Calculated properties

Crystal  Symmetry  Theory  Density of states within about 0.2 eV of the Fermi level [states/eV per atom]
CaYIr2  P4/mmm  LDA  0.508